HSE06 hybrid DFT predicts that the P–Ca complex (P_{N}–Ca_{Ga}) in GaN (charge 0, spin 1/2, about C3v symmetry, nucleus: Ga with 4 N at 1.91 to 2.01 Å, 5.11 Å from the atom with the most spin, mean of 3 alike) (remark: the isotropic part lacks core polarization) has an isotropic hyperfine parameter a(⁶⁹Ga) of -4.28 MHz and a Ga-69 dipolar hyperfine constant A_dip (A∥ = A_iso + 2A_dip) of 0.74 MHz.

r²SCAN on HSE06 geometries gives N on O's site next to Zn on Ga's site in β-Ga2O3 (C2/m) (charge +2, spin 1, on the Ga site with 4 O at a mean 1.84 Å and the O site with 3 Ga at a mean 1.91 Å, about C1 symmetry, nucleus: Ga with 4 O at 1.78 to 2.05 Å, 2.77 Å from the atom with the most spin) (remark: the ground state is unsure; the isotropic part lacks core polarization; in a test radical the isotropic part was over 25% off the all-electron value) an isotropic hyperfine parameter a(⁶⁹Ga) of 41.7 MHz and a Ga-69 dipolar hyperfine constant A_dip (A∥ = A_iso + 2A_dip) of 5.77 MHz.